First-principles data

crystal & space group & case & method & remark & result \\
\hline
WCr10 intermetallic & C2/m, monoclinic & - & PBEsol & - & E_form 0.04 eV per atom \\
AsBaHfO8P & Cm, monoclinic & - & mBJ & doubtful & hole effective mass (harmonic mean over directions) 6.329 m0 \\
Fe6In2SnPb3 intermetallic & Imm2, orthorhombic & pressure: 3 GPa & PBEsol & not the ground state & average volume per atom 17.6 Å3/atom \\
Mn6NiBi2 & P-62m & - & HSE06 & not the ground state; doubtful: it relaxed to a cell whose proportions differ from the given one's by over 8% & magnetic moment per atom 3.08 μB/atom \\
Sn3PtS8 (tin platinum sulfide) & P-3m1, trigonal & - & PET-MAD-S 1.6+D3(BJ) (machine-learned potential) & - & elastic stiffness constant C44 12.77 GPa; Voigt-Reuss-Hill Poisson ratio ν_VRH 0.254 \\
K4Li2AlGaP4 & I222 & - & HSE06 & doubtful & hole effective mass (harmonic mean over directions) 1.696 m0 \\
Cu2Al5 intermetallic & R-3m, rhombohedral & (0001)-plane biaxial strain: -1.6% & EAM (force field) & - & E(ε) − E(0) 3.978 meV per atom; direction-averaged in-plane stress σ_ip (positive for tension) -2.595 GPa \\
AsGeNiZr & P4/nmm, tetragonal & pressure: 8 GPa & LDA & - & magnetic moment per atom 0.00 μB/atom \\
MoGe2 & P6222 & +1.5% biaxial strain in the (0001) plane & r²SCAN & - & out-of-plane strain normal to (0001) -0.886 % \\
FeCu3 intermetallic & I4/mmm, tetragonal & - & SevenNet-l3i5 (machine-learned potential) & - & arithmetic mean of the Voigt and Reuss shear moduli 40.83 GPa; Hill-averaged Young's modulus 111.1 GPa; elastic stiffness constant C11 162.7 GPa; elastic stiffness constant C12 105.0 GPa; elastic stiffness constant C13 128.7 GPa; elastic stiffness constant C33 152.4 GPa \\
HfZr2VN4 (hafnium zirconium vanadium nitride) & Cm, monoclinic & +1.5% [100] uniaxial strain & r²SCAN & - & DOS within ~0.4 eV of E_F 0.275 states/eV per atom; maximum site-projected spin moment 1.888 μ_B; E(ε) − E(0) 2.985 meV per atom; uniaxial normal stress (compression negative) 5.723 GPa \\
BaAl2ZrO6 & P21/c & at 10 GPa & r²SCAN & doubtful: two programs disagree under PBEsol & m_e* 0.88 m0 \\
PbMg2Cl6 (lead magnesium chloride) & P-31m, trigonal & - & PBEsol+SOC & - & theoretical band gap 3.27 eV \\
Al2CoFeIr2Zr2 & P-4m2, tetragonal & - & PBEsol+DMFT & - & largest lasting magnetic moment of any d shell in the paramagnetic regime 0.611 μ_B; max. d-shell μ_inst 1.696 μ_B; mass enhancement factor 1.887 \\
MoTi3NiSi7 (molybdenum titanium nickel silicide) & Pmm2, orthorhombic & cell parameters taken from MoCo3NiSi7 & optPBE-vdW & - & DOS within ~0.4 eV of E_F 0.502 states/eV per atom \\
ordered GaP0.5Sb0.5 & P3m1, trigonal & - & HISS & - & average volume per atom 24.0 Å3/atom \\